First-principles data

[transition-state theory on optB88-vdW//r2SCAN+rVV10] clean Ru(0001), reaction Ru(acac)2(CO)2 → Ru(acac)2(CO)* + CO* (Ru(acac)2(CO)2 = bis(acetylacetonato)dicarbonylruthenium) at a full inhibitor layer of (dimethylamino)trimethylsilane (bound by SiMe3(NMe2) → SiC5H14N* + ½ H2; 1.9 per nm²), less one molecule per cell,, 1.57 nm² cell, gas at 10 Pa (remark: not checked against measurements; from a constrained structure, not a true saddle; the inhibitors move aside, over an unknown barrier; with estimated vibrations): log10 of the net rate per site in s⁻¹, ignoring competing reactions (150 °C) = 4.1, log10 of the net rate per site in s⁻¹, ignoring competing reactions (250 °C) = 4.1, log10 of the net rate per site in s⁻¹, ignoring competing reactions (350 °C) = 4.0
[RPBE] TiN in Fm-3m, in uniaxial strain normal to (100), lateral lattice held: true tensile stress (at 1.2% tensile strain) = 6.13 GPa, true tensile stress (at 3% tensile strain) = 13.6 GPa, true tensile stress (at 6% tensile strain) = 22.7 GPa
[transition-state theory on r2SCAN+rVV10] SiO2 glass of ordinary density modelled by the bond-switching method, one triplet O2 molecule (remark: this method missed its lab check on average over such films; the glass is a bond-switching model; the search can miss sites where the gas takes an electron or reacts; uncertain by an order of magnitude or more; this model of silica is too open, and so too permeable): log10 of the permeability in mol/(m s Pa) (dilute gas, 25 °C, median over 5 cells) = -23.2, log10 of the permeability in mol/(m s Pa) (dilute gas, 200 °C, median over 5 cells) = -20.3, log10 of the permeability in mol/(m s Pa) (dilute gas, 400 °C, median over 5 cells) = -18.8, log10 of the permeability in mol/(m s Pa) (dilute gas, 900 °C, median over 5 cells) = -17.1
[transition-state theory on r2SCAN+rVV10] a-Si3N4 slab terminated by NH2 (4.3 nm⁻²) and NH (4.3 nm⁻²), TiCl4 adsorbed on a full inhibitor layer of acetic acid (bound by AcOH + NH2* → C2H3O2* + NH3; 4.3 per nm²), less one molecule per cell,, 1.16 nm² cell, gas at 10 Pa (remark: not checked against measurements; one patch of a glass that a learned potential made; the slab has a lower form; with estimated vibrations): log10 of the equilibrium fractional coverage by the intact molecule, ignoring reactions (250 °C) = -0.1
[DFT (PBEsol)] elemental rhodium in Fm-3m, substitutional Sb (Rh site) at the 1/2⟨110⟩ dislocation of 60° character, Burgers vector 1/2⟨110⟩, line along ⟨110⟩, glide plane (111), one defect per 8.0 Å of line: distance from Sb to its nearest atom (in the bulk) = 2.69 Å, Löwdin charge of Sb (in the bulk) = 0.16 e
[ωB97M-V//ωB97X-D3(BJ)] I⁻ formation from gaseous SiHBr2I by electron-induced ion-pair dissociation, leaving SiHBr2⁺ (remark: not checked against measurements): thermochemical threshold energy at 0 K = 7.66 eV
[PBE0-D3(BJ)//ωB97X-D3(BJ)] gas-phase dissociative ionization e⁻ + CuCp(C2Me2) → CuCp + MeC≡CMe⁺ + 2 e⁻, C2Me2: 2-butyne (remark: not checked against measurements): thermochemical threshold energy at 0 K = 10.87 eV
[r2SCAN + T-matrix and Boltzmann transport] indium monophosphide, substitutional tantalum impurity at the indium site (TaIn), neutral, 2 unpaired electrons, 1e20 defects/cm³ (remark: this method missed its lab check; leaves out scattering by the defect's spin or reorientation): lattice thermal conductivity at 300 K (free paths limited by boundaries to 20 nm) = 4.53 W/(m K), lattice thermal conductivity at 300 K (free paths limited by boundaries to 100 nm) = 11.6 W/(m K), lattice thermal conductivity at 300 K (free paths limited by boundaries to 1000 nm) = 25.9 W/(m K)
[PBEsol on r2SCAN geometries] Nb on Ti's site in amorphous TiN, mean over sites (remark: not checked against measurements; a learned potential made the glass; only 2 sites gave a value; sites were chosen for an easy hop of the host's atom): binding energy to a neighbouring Ti vacancy (positive if they attract) = 0.00 eV, activation energy of the vacancy hop relative to Ti's own (barrier difference less binding) = 0.48 eV
[transition-state theory on optB88-vdW//r2SCAN+rVV10] amorphous Ta2O5 with 4.7 OH per nm², (1-ethyl-1,4-cyclohexadiene)(ethylbenzene)ruthenium adsorbed, 1.27 nm² cell (remark: not checked against measurements; one patch of a glass that a learned potential made; the slab has a lower form): Arrhenius activation energy of molecular desorption (250 °C) = 1.53 eV, log10 of the rate constant of molecular desorption in s⁻¹ (150 °C) = 0.3, log10 of the rate constant of molecular desorption in s⁻¹ (250 °C) = 3.8, log10 of the rate constant of molecular desorption in s⁻¹ (350 °C) = 6.1, log10 of the rate constant of molecular desorption in s⁻¹ (450 °C) = 7.8
[r2SCAN on HSE06 geometries] elemental silicon, fluorine–oxygen defect pair (F_i–O_i), charge 0, spin 1/2, about Cs symmetry, nucleus: Si with 4 Si at 2.31 to 2.37 Å and 1 F at 2.49 Å, 2.33 Å from the atom with the most spin (remark: this charge is never the stable one; the isotropic part lacks core polarization): isotropic ²⁹Si hyperfine coupling a = -52.8 MHz, axial ²⁹Si hyperfine coupling b (A∥ = a + 2b) = -1.98 MHz
[ωB97M-V/C-PCM//B3LYP-D4] aqueous cleavage of the Si-C bond of SiF-CH2 at a corner of the cage Si4(CH2)6, whose other corners bear H (a cluster model of SiC) by acid hydrolysis with H3O⁺, 3 further explicit waters, etchant at 1 mol/L, direct path with no adduct (remark: this method missed its lab check; the change with temperature is unreliable; probably too high, as the hydronium must stay beside the bond): log10 of the Eyring rate per bond in s⁻¹ (80 °C, 1 mol/L of etchant) = -14.6, log10 of the Eyring rate per bond in s⁻¹ (160 °C, 1 mol/L of etchant) = -10.8
[transition-state theory on r2SCAN+rVV10] otherwise clean germanium(001)-2×1, strained by −3.0% in-plane, reaction Cl* + H* → HCl(g) (recombinative desorption) at the two atoms of one dimer (Ge-Cl and Ge-H), 2.41 nm² cell (remark: this method missed its lab check on barriers; the products lie above the transition state): log10 of the rate constant of crossing the barrier in s⁻¹ (300 °C) = -0.8, log10 of the rate constant of crossing the barrier in s⁻¹ (400 °C) = 1.3, log10 of the rate constant of crossing the barrier in s⁻¹ (500 °C) = 2.8
[r2SCAN meta-GGA] indium zinc oxide (amorphous, 1 In per 3 Zn), Zn atom (bonded to 4 O; 3.75 Å from the defect) at an O vacancy holding two H (charge +2; as one H on metal and a hydroxyl; the missing O was bonded to 1 In and 3 Zn; nearest metals Zn at 2.0 Å, Zn at 2.3 Å, Zn at 2.4 Å, In at 2.4 Å and Zn at 3.2 Å) (remark: not checked against measurements; a learned potential made the glass; without the cell's charged background, about 0.2 eV higher per unit of positive charge; with the core hole its sign may differ): initial-state Zn 1s binding-energy shift (relative to its element's mean in the defect-free film) = 0.36 eV, initial-state Zn 1s binding-energy shift (relative to the same atom without the defect) = 0.06 eV
[r2SCAN-D4//PBE0-D3(BJ)] gas-phase reaction Sn(iPr)(NMe2)3 + H2O → Sn(NMe2)3(OH) + C3H8 (remark: not checked against measurements): reaction enthalpy at 298 K = -53.0 kJ/mol
[r2SCAN+rVV10] a free-standing (010) film of 4 cation layers cut from polar orthorhombic (Pca21) HfO2, polar axis c, with 2 H2O taken up on each face per 26 Å² cell (remark: not checked against measurements): spacing between cation layers 1 and 2 (counted from the surface, mean of both faces) = 2.298 Å, spacing between cation layers 2 and 3 (counted from the surface, mean of both faces) = 2.683 Å
[r2SCAN meta-GGA] amorphous In-Ga-Zn-O (In:Ga:Zn = 2:2:1), O atom (bonded to 1 In, 2 Ga and 1 Zn; to 1 In and 3 Ga without the defect; 2.85 Å from the defect) at interstitial H (charge +1; as a hydroxyl; nearest metals Zn at 2.5 Å, Zn at 2.6 Å, Ga at 2.7 Å, In at 2.7 Å and In at 2.9 Å) (remark: such values missed their lab check; a learned potential made the glass): quadrupole coupling C_Q of ¹⁷O = 2.71 MHz, field-gradient asymmetry η = 0.65
[LAK on r2SCAN geometries] SiGe (F-43m) with In replacing 3.7% of the Ge atoms (8.7×10²⁰ cm⁻³), ordered alloy, periodic array of neutral dopants, at the undoped r2SCAN lattice, no spin-orbit coupling (remark: not checked against measurements): number of free holes per dopant = 1
[HSE06 on r2SCAN geometries] amorphous In-Ga-Zn oxide (In:Ga:Zn = 10:1:1), O atom (neighbours Ga at 1.87 Å (which has 4 O), In at 2.11 Å (4 O), In at 2.15 Å (5 O); 2.5 Å from the defect) at an O vacancy (charge 0; the missing O was bonded to 3 In; nearest metals In at 1.8 Å, In at 2.3 Å, In at 2.3 Å, In at 3.1 Å and In at 3.6 Å) (remark: such values missed their lab check; a learned potential made the glass; it may ionize in a larger cell): quadrupole coupling C_Q of ¹⁷O = 3.80 MHz, field-gradient asymmetry η = 0.54
[rev-vdW-DF2] Ta(N(CH3)2)3 adsorbed on Al3Ta(110) terminated by a plane of Al atoms: shortest bond from adsorbate Ta to surface Al = 2.69 Å, shortest bond from adsorbate Ta to surface Ta = 2.88 Å, shortest bond from adsorbate N to surface Al = 2.01 Å, longest Ta-N bond length within the adsorbate = 2.25 Å, longest C-N bond length within the adsorbate = 1.48 Å
[RPBE//rev-vdW-DF2] the reaction SiCl3N(C(CH3)(NCH(CH3)2))(CH(CH3)2)* → SiCl2N(C(CH3)(NCH(CH3)2))(CH(CH3)2)* + Cl* on Si-terminated NiSi2(111) (remark: a lower, chelated state may have been missed; the saddle is mainly another motion than the bond's breaking; the reactant is unbound in this method, so this means little): activation barrier from the adsorbed reactant = 1.53 eV
[r2SCAN meta-GGA] amorphous In-Ga-Zn-O (In:Ga:Zn = 1:2:1), Zn atom (neighbours O at 1.93, 1.93 and 2.08 Å; nearest metal Ga at 2.81 Å; 2.14 Å from the defect) at an O vacancy holding one H (charge 0; as H on metal; the missing O was bonded to 2 Ga and 1 Zn; nearest metals Ga at 1.6 Å, Zn at 2.1 Å, Ga at 2.3 Å, Ga at 3.1 Å and Zn at 3.1 Å) (remark: not checked against measurements; a learned potential made the glass; the isotropic part lacks core polarization; this form is never the stable one in HSE06): isotropic ⁶⁷Zn hyperfine coupling = 225 MHz, principal ⁶⁷Zn hyperfine value (smallest in size) = 213 MHz, principal ⁶⁷Zn hyperfine value (middle in size) = 217 MHz, principal ⁶⁷Zn hyperfine value (largest in size) = 244 MHz
[binary-encounter-Bethe (BEB) theory on Hartree-Fock orbitals with an ωB97M-V threshold] gaseous SnCl2(NH2), name: amidodichlorotin (remark: not checked against measurements): total electron-impact ionization cross section at 10 eV = 0.120 Å², total electron-impact ionization cross section at 12 eV = 0.384 Å², total electron-impact ionization cross section at 15 eV = 1.85 Å², total electron-impact ionization cross section at 20 eV = 4.84 Å², total electron-impact ionization cross section at 30 eV = 8.75 Å², total electron-impact ionization cross section at 50 eV = 11.8 Å²
[transition-state theory on optB88-vdW//r2SCAN+rVV10] clean Cu(111), reaction Ru(EtCp)2 → C14H17Ru* + H* (by C-H scission; Ru(EtCp)2 = bis(ethylcyclopentadienyl)ruthenium) at a full inhibitor layer of pivalic acid (bound by tBuCOOH → C5H9O2* + ½ H2; 3.4 per nm²), less one molecule per cell,, 1.48 nm² cell, gas at 10 Pa (remark: not checked against measurements; assumes that the H is carried off; the inhibitors move aside, over an unknown barrier; with estimated vibrations): log10 of the net rate per site in s⁻¹, ignoring competing reactions (150 °C) = -4.5, log10 of the net rate per site in s⁻¹, ignoring competing reactions (250 °C) = -3.8, log10 of the net rate per site in s⁻¹, ignoring competing reactions (350 °C) = -3.2